Calculated properties

We ran LDA on Al4P3N (space group P-43m) and found that its cell volume per atom is 17.0 A^3/atom. We ran SevenNet-0 (machine-learned potential) on FeCoNi2 (space group F-43m, no. 216) and found that its heat of formation is 0.00 eV per atom. When a sheet of MoSeTe (-0.75% biaxial strain in its plane) is calculated with AM05 (remark: doubtful), the VBM depth below vacuum is 4.79 eV. We ran HSE06 on SnSiO4 (space group Cmmm) and found that its calculated band-gap energy is 4.27 eV. When LaYIn2O6 (space group P3m1, no. 156) (at 9 GPa) is calculated with HSE06@PBE, the calculated band-gap energy is 3.00 eV. We ran GGA-PBE on B2 TiCo and found that its density of electronic states g(E) within roughly 0.2 eV on either side of the Fermi level is 0.904 states/eV per atom, its Fermi-surface average of vF is 3.395 10⁵ m/s, its spin polarisation of the electronic states near the Fermi level is 41.93 % and its largest atomic spin magnetic moment is 0.948 Bohr magnetons. When IrRhCo2 (space group P2/m, no. 10) is calculated with GGA-PBEsol, the cell volume per atom is 12.7 A^3/atom. When LiBaGaF6 (space group P-31c) (+0.5% uniaxial strain along [0001]) is calculated with HSE06@PBE, the calculated band-gap energy is 8.34 eV.